Simulation summary

DFT (r2SCAN) predicts that trigonal LaMgPd₂Zn₂ (P3̄m1) has a mean Bader charge (La) of 1.55 e, a mean Bader charge (Mg) of 1.56 e, a mean Bader charge (Pd) of -1.35 e and a mean Bader charge (Zn) of -0.21 e. r²SCAN+rVV10 predicts that B2 thorium monotelluride has a reflectance (450 nm) of 27 %, a reflectance (550 nm) of 37 %, a reflectance (633 nm) of 42 % and a reflectance (650 nm) of 42 %.